Au-In-Ga compound Au4InGa2 [R-3m, no. 166], (10-11) face, slab thickness = 3.6 Å / DFT-LDA / work function 4.57 eV